Calculated properties

formula & space group & case & theory & remark & result \\
\hline
α-quartz SiO2(0001) with a bare, siloxane-reconstructed surface & - & etch step (*O)3SiF + HF(g) + H2O(g) → (*O)2SiF2 + *OH + H2O(g) (HF breaking the Si-O back bond, with H2O as the proton's relay; once the site has reacted with 1 HF), simulation box with 1.44 nm² in-plane area & transition-state theory on RPBE//r2SCAN+rVV10 & r2SCAN+rVV10 missed its lab check on barriers & log10 of the rate constant of crossing the barrier in s⁻¹ (from the adsorbed state, 25 °C) -2.6 \\
Ga7AlAs8 & F-43m, No. 216 & Ga-site K (K_{Ga}), ordered alloy, 24g site, 4 As neighbours at a mean 2.46 Å & r²SCAN & this charge state isn't settled & distance from the K atom to its nearest neighbour, As (charge 0) 2.84 Å; displacement of the K atom from the lattice site (charge 0) 1.20 Å \\
amorphous In-Ga oxide (In:Ga = 1:2) & - & O atom (neighbours Ga at 1.84 Å (which has 4 O), Ga at 1.90 Å (4 O), In at 2.11 Å (5 O); 2.45 Å from the defect) at an O vacancy (charge +2; the missing O was bonded to 2 In and 2 Ga; nearest metals Ga at 2.3 Å, In at 2.4 Å, Ga at 2.4 Å, In at 2.4 Å and Ga at 3.3 Å) & r²SCAN & such values missed their lab check; a learned potential made the glass & quadrupole coupling C_Q of ¹⁷O 5.25 MHz; field-gradient asymmetry η 0.76 \\
the aqueous cleavage of the Si-N bond of Si(OH)3-N(CH3)2 (a cluster model of SiCN) by water (helped by H3PO4) & - & 3 further explicit waters, etchant at 1 mol/L, associative path & r2SCAN-D4/SMD//B3LYP-D4 & this method missed its lab check; ωB97M-V's Si-N barriers are far below those from measured etch rates & Gibbs energy barrier at 25 °C (largest rise from the reactants or any minimum reached first) 21.6 kJ/mol; log10 of the Eyring rate per bond in s⁻¹ (25 °C, 1 mol/L of etchant) 9.0 \\
Au(100) surface carrying 11.9 adsorbed chlorine atoms per nm², with no termination before adsorption & - & reaction 1/2 Cl2(g) → Cl(surface), periodic surface cell, 1.34 nm² in area & RPBE//r2SCAN+rVV10 & r2SCAN+rVV10 missed its lab check; a rebuilt layer, which a real surface needn't reach & mean reaction energy (from zero up to this coverage) -0.48 eV; mean reaction energy (from 8.9 per nm² up to this coverage) -0.36 eV \\
shorted metal/ferroelectric/metal capacitor with a tetragonal PbTiO3 (001) film (space group P4mm) between a SrO-ended SrRuO3(001) bottom contact and an Ir(001) top contact & - & 17 cation planes thick, ending in TiO2, cubic perovskite SrRuO3 and fcc Ir strained to fit the film, abrupt single-domain model, polarized away from the top interface, reached by spontaneous reversal from the opposite polarity, planes counted from the interface that the polarization points away from & r2SCAN+rVV10 & not checked against measurements & out-of-plane polar cation-anion offset in cation plane 7 0.28 Å; out-of-plane polar cation-anion offset in cation plane 8 0.36 Å; out-of-plane polar cation-anion offset in cation plane 9 0.28 Å; out-of-plane polar cation-anion offset in cation plane 10 0.36 Å; out-of-plane polar cation-anion offset in cation plane 11 0.28 Å; out-of-plane polar cation-anion offset in cation plane 12 0.36 Å \\
amorphous GaZnO_x (Ga/Zn = 1/1) & - & Zn atom (bonded to 4 O; 3.87 Å from the defect) at an O vacancy (charge 0; the missing O was bonded to 1 Ga and 3 Zn; nearest metals Zn at 1.5 Å, Zn at 1.6 Å, Zn at 1.9 Å, Ga at 1.9 Å and Zn at 3.7 Å) & HSE06 on r2SCAN geometries & such values missed their lab check; a learned potential made the glass & quadrupole coupling C_Q of ⁶⁷Zn -13.0 MHz \\
a bilayer of α-In2Se3-type In2Te3 (fourfold side down) in AbBcA CbBaC stacking & - & sites lettered from the bottom, anions in capitals & optB86b-vdW & not checked against measurements; rough, as the gap is nearly or fully closed; a layer's own planes slip at some shifts, so it may keep its form only by symmetry & electrostatic potential step (vacuum above minus below) -1423.4 mV; interlayer shear mode of rigid layers 12.1 cm-1; interlayer breathing mode of rigid layers 18.8 cm-1 \\
gaseous Si(OH)(OEt)2 & - & name: diethoxo(hydroxo)silicon & binary-encounter-Bethe (BEB) theory on G0W0 levels//ωB97X-D3(BJ) & not checked against measurements & electron energy at the peak of the ionization cross section 80 eV \\
Ir & Fm-3m, No. 225 & cleavage through a sheet of Bi on Ir sites in the (111) plane, Γ_Bi = 3.91 nm⁻² (1 per 4 primitive 2D cells), cell charge q = 0, cleavage between atomic planes spaced by 2.22 Å, pre-cleavage state with Bi in the host & r²SCAN & - & Bader charge of Bi 1.05 e; shortest Bi-Ir distance 2.718 Å; expansion normal to the sheet 0.20 Å \\
amorphous oxide with a metal composition of In:Ga:Zn = 2:1:3 & - & Zn atom (neighbours O at 1.98, 1.98 and 2.00 Å; H at 1.62 Å; nearest metal Zn at 2.71 Å; 1.62 Å from the defect) at an O vacancy with one H 2.9 Å away (charge 0; as H on metal; the missing O was bonded to 3 In; the metals nearest to the vacant site are In at 2.1 Å, In at 2.5 Å, In at 2.6 Å, Ga at 2.7 Å and Ga at 3.1 Å) & HSE06 on r2SCAN geometries & a learned potential made the glass; the structure isn't a minimum in HSE06; it may ionize in a larger cell; this form is never the stable one in HSE06 & net s spin on the atom (in its PAW sphere) 0.002 electrons; net p spin on the atom (in its PAW sphere) 0.004 electrons; net d spin on the atom (in its PAW sphere) 0.001 electrons \\
surface reaction Si3H8(a) → SiH3SiH2SiH2(a) + H(a) on the Si termination of Mo3Si(110) in the presence of 8.9 preadsorbed Si atoms per nm² & - & slab area 1.35 × 10⁻¹⁴ cm² per cell & optB88-vdW//rev-vdW-DF2 & the same calculation in rev-vdW-DF2 missed its lab check on clean surfaces' barriers & activation barrier from the adsorbed reactant 0.53 eV; reverse activation barrier from the separately adsorbed products 1.22 eV; energy of the transition state relative to the gas-phase reactant -0.18 eV \\
amorphous InZnO_x (In/Zn = 5/1) & - & In atom (bonded to 5 O; 3.72 Å from the defect) at interstitial H (charge -1; as H on metal; nearest metals In at 1.9 Å, In at 1.9 Å, In at 2.3 Å, In at 3.0 Å and Zn at 3.6 Å) & LAK on r2SCAN geometries & such values missed their lab check, which had only other elements; a learned potential made the glass; usually not the lowest form at this charge & quadrupole coupling C_Q of ¹¹⁵In 141 MHz \\
LaF3 surface with (0001) orientation & - & ligand transfer F* + GeCl4 → Cl* + GeFCl3, which hands Cl to a top La atom (originally bonded to 9 F), periodic surface cell, 1.33 nm² in area & transition-state theory on HSE06-D3(BJ)//r2SCAN+rVV10 & r2SCAN+rVV10 missed its lab check on barriers; other bonds change too; the saddle may be that of another motion & log10 of the rate of crossing the barrier in s⁻¹ (from the gas at 1 Torr, per free site, 150 °C) 2.6; log10 of the rate of crossing the barrier in s⁻¹ (from the gas at 1 Torr, per free site, 250 °C) 2.3; log10 of the rate of crossing the barrier in s⁻¹ (from the gas at 1 Torr, per free site, 350 °C) 2.1; log10 of the rate constant of crossing the barrier in s⁻¹ (from the adsorbed state, 150 °C) 6.0; log10 of the rate constant of crossing the barrier in s⁻¹ (from the adsorbed state, 250 °C) 7.3; log10 of the rate constant of crossing the barrier in s⁻¹ (from the adsorbed state, 350 °C) 8.1 \\
surface reaction Rh(hfac)(CO)2* -> Rh(hfac)(CO)* + CO* over the (211) facet of Rh precovered with 10.1 H per nm² & - & 1.78 nm² cell, hfac: hexafluoroacetylacetonate & harmonic transition-state theory on r2SCAN+rVV10//rev-vdW-DF2 & the same calculation in rev-vdW-DF2 missed its lab check on clean surfaces' barriers; the slab's lower magnetic state isn't used; may be too fast, as any rise to the separated fragments isn't counted & log10 of the forward rate constant in s⁻¹ (200 °C) 12.5; log10 of the forward rate constant in s⁻¹ (300 °C) 12.6; log10 of the forward rate constant in s⁻¹ (400 °C) 12.6; log10 of the reaction probability per collision from the gas (300 °C, if the layer doesn't block it) 0.0 \\
H-covered Si(001)-2×1, strained by −3.0% in its plane & - & neutral S atom on Si's site, 2.22 nm² cell & HSE06-D3(BJ)//r2SCAN+rVV10 & a carrier lies partly on the slab's underside; includes a rearrangement of the surface; its k-points omit Γ, so the gap may be too wide & calculated gap of the thin slab with its surface states (with S in the third atomic layer (under a dimer row)) 1.04 eV; highest occupied level of the slab (with S in the third atomic layer (under a dimer row), relative to vacuum) -4.81 eV; lowest unoccupied level of the slab (with S in the third atomic layer (under a dimer row), relative to vacuum) -3.78 eV \\
the aqueous cleavage of the Si-Si bond of Si(OH)F-Si on an edge of a ten-atom cage cut from silicon and capped with H, as on a (100) face (a cluster model of silicon) by water (helped by H3PO4) & - & 3 further explicit waters, etchant at 1 mol/L, associative path & B3LYP-D4/C-PCM & this method missed its lab check & Gibbs energy rise at 25 °C (between the two points that set ωB97M-V's barrier) 98.4 kJ/mol \\
sinoite (Si2N2O) & - & N–B defect pair (N_{O}–B_{Si}), charge -1, spin 1/2, about C1 symmetry, nucleus: B with 4 N at 1.51 to 1.60 Å, part of the defect, 1.51 Å from the atom with the most spin & PBEsol on HSE06 geometries & - & isotropic ¹¹B hyperfine coupling a -18.1 MHz; axial ¹¹B hyperfine coupling b (A∥ = a + 2b) 2.67 MHz; quadrupole coupling eQVzz/h of ¹¹B -0.64 MHz; net spin on the atom (in its Voronoi cell) -0.006 electrons \\
(-111)-oriented monoclinic ZrO2 after surface hydroxylation (4.5 × 10¹⁴ OH/cm² in bridging sites) & - & surface Zr atom (bonded to 6 O, and to C of the adsorbate; 1.2 Å below the adsorbate-free surface's top heavy atom) beside intact adsorbed MgCp2, adsorbate coverage of 0.75 per nm² & r2SCAN ΔSCF on r2SCAN+rVV10 geometries & its lab check passed, but had no case like this; partly dissociated, with a bond stretched by over 18%; its calibration, in a metal, may not carry over; a bond of the surface opens; less sure, as electrons probably drifted into a level that the hole pulls down; less sure for a transition metal in a compound & core-level Zr 3d5/2 binding energy (from the vacuum level of the adsorbate-free surface, calibrated to one measured line) 186.20 eV \\
Mo3Al & Pm-3n, No. 223 & free-standing 1.18 nm thick (100) film, 9-atomic-layer slab, Al/Mo termination on both surfaces, T = 300 K, transport along the higher-conductivity in-plane <100> direction & r²SCAN & not checked against measurements & ballistic conductance per width (Fermi level shifted by -0.2 eV) 10.4 G₀/nm; ballistic conductance per width (Fermi level shifted by -0.1 eV) 12.0 G₀/nm; ballistic conductance per width (Fermi level shifted by +0.1 eV) 12.2 G₀/nm; ballistic conductance per width (Fermi level shifted by +0.2 eV) 12.0 G₀/nm \\
gas-phase dissociative ionization e⁻ + MnCp(CO)(NH3) → MnCp(NH3) + CO⁺ + 2 e⁻ & - & - & B2GP-PLYP-D3(BJ)//ωB97X-D3(BJ) & not checked against measurements; a ground state's spin is unsure; spin-contaminated & thermochemical threshold energy at 0 K 14.66 eV \\
inward diffusion of H at the N-terminated ε-TaN(10-11) surface & - & the most weakly bound atom of an adsorbed layer of 9.5 H atoms/nm² (8 per cell), with the others left on the surface, from its most stable site on the surface to that up to 2.15 Å deep & rev-vdW-DF2 & not checked against measurements; the highest saddle may be that of a move along the surface; the saddle leads to a state with another adatom moved & zero-point correction to the barrier -0.15 eV \\
wet-chemical cleavage of Si(OSiH3)(SiH3)2-H at the Si-H bond by HF2⁻ together with NH4⁺ in aqueous medium, as a model of native oxide on Si & - & 3 more waters included explicitly, 1 mol dm⁻³ etchant with its components already associated, proceeds associatively & B3LYP-D4/C-PCM & this method missed its lab check & Gibbs energy rise at 25 °C (between the two points that set ωB97M-V's barrier) 82.4 kJ/mol \\
Hf & P63/mmc, No. 194 & Mn on Hf's site at the I2 stacking fault on (0001) & r²SCAN & - & magnetic moment of Mn (on the site nearest the fault plane) 3.97 μB; magnetic moment of Mn (far from the fault) 3.97 μB \\